Computed values

We ran r2SCAN meta-GGA on tetragonal BaRh2B2 [I4/mmm, no. 139] and found that its average linear thermal expansion coefficient at 100 K is 5.7 ppm/K, its average linear thermal expansion coefficient at 200 K is 7.8 ppm/K, its average linear thermal expansion coefficient at room temperature is 8.8 ppm/K, its average linear thermal expansion coefficient at 400 K is 9.3 ppm/K, its average linear thermal expansion coefficient at 500 K is 9.5 ppm/K and its average linear thermal expansion coefficient at 700 K is 9.8 ppm/K.
We ran r2SCAN meta-GGA on monoclinic Sr2NbN3 [C2/c, no. 15] and found that its average linear thermal expansion coefficient at 100 K is 6.4 ppm/K, its average linear thermal expansion coefficient at 200 K is 8.8 ppm/K, its average linear thermal expansion coefficient at room temperature is 9.7 ppm/K, its average linear thermal expansion coefficient at 400 K is 10.1 ppm/K, its average linear thermal expansion coefficient at 500 K is 10.4 ppm/K and its average linear thermal expansion coefficient at 700 K is 10.7 ppm/K.
We ran r2SCAN meta-GGA on ZrTi3N4 [Pm-3m] and found that its average linear thermal expansion coefficient at 100 K is 4.0 ppm/K, its average linear thermal expansion coefficient at 200 K is 7.2 ppm/K, its average linear thermal expansion coefficient at room temperature is 8.8 ppm/K, its average linear thermal expansion coefficient at 400 K is 9.6 ppm/K, its average linear thermal expansion coefficient at 500 K is 10.0 ppm/K and its average linear thermal expansion coefficient at 700 K is 10.5 ppm/K.
We ran r2SCAN meta-GGA on FeB-type YPt [Pnma, no. 62] and found that its average linear thermal expansion coefficient at 1000 K is 10.5 ppm/K.
We ran r²SCAN+rVV10 on 1T-HfSe2 [P-3m1, no. 164] and found that its average linear thermal expansion coefficient at 100 K is 10.5 ppm/K, its average linear thermal expansion coefficient at 200 K is 12.4 ppm/K, its average linear thermal expansion coefficient at room temperature is 12.9 ppm/K, its average linear thermal expansion coefficient at 400 K is 13.1 ppm/K, its average linear thermal expansion coefficient at 500 K is 13.1 ppm/K and its average linear thermal expansion coefficient at 700 K is 13.2 ppm/K.
We ran r2SCAN meta-GGA on rhombohedral InGaO3 [R-3, no. 148] and found that its average linear thermal expansion coefficient at 1000 K is 8.8 ppm/K and its average linear thermal expansion coefficient at 1300 K is 8.9 ppm/K.
We ran r2SCAN meta-GGA on rock-salt TiC [Fm-3m] and found that its average linear thermal expansion coefficient at 1000 K is 8.1 ppm/K and its average linear thermal expansion coefficient at 1300 K is 8.2 ppm/K.
We ran r2SCAN meta-GGA on tetragonal MgCdGe2P4 [I-4, no. 82] and found that its average linear thermal expansion coefficient at 1000 K is 6.4 ppm/K and its average linear thermal expansion coefficient at 1300 K is 6.5 ppm/K.
When rhombohedral Sr4IrO6 [R-3c, no. 167] is calculated with r2SCAN meta-GGA, the average linear thermal expansion coefficient at 100 K is 7.1 ppm/K, the average linear thermal expansion coefficient at 200 K is 11.0 ppm/K, the average linear thermal expansion coefficient at room temperature is 12.5 ppm/K, the average linear thermal expansion coefficient at 400 K is 13.1 ppm/K, the average linear thermal expansion coefficient at 500 K is 13.4 ppm/K and the average linear thermal expansion coefficient at 700 K is 13.7 ppm/K.
When orthorhombic SrZnO2 [Pnma, no. 62] is calculated with r2SCAN meta-GGA, the average linear thermal expansion coefficient at 100 K is 5.9 ppm/K, the average linear thermal expansion coefficient at 200 K is 9.8 ppm/K, the average linear thermal expansion coefficient at room temperature is 11.3 ppm/K, the average linear thermal expansion coefficient at 400 K is 12.1 ppm/K, the average linear thermal expansion coefficient at 500 K is 12.4 ppm/K and the average linear thermal expansion coefficient at 700 K is 12.8 ppm/K.
We ran r2SCAN meta-GGA on monoclinic Ca5P8 [C2/m, no. 12] and found that its average linear thermal expansion coefficient at 100 K is 7.0 ppm/K, its average linear thermal expansion coefficient at 200 K is 10.9 ppm/K, its average linear thermal expansion coefficient at room temperature is 12.1 ppm/K, its average linear thermal expansion coefficient at 400 K is 12.7 ppm/K, its average linear thermal expansion coefficient at 500 K is 12.9 ppm/K and its average linear thermal expansion coefficient at 700 K is 13.1 ppm/K.
When ferroelectric LiNbO3 [R3c] is calculated with r2SCAN meta-GGA, the average linear thermal expansion coefficient at 1000 K is 16.0 ppm/K.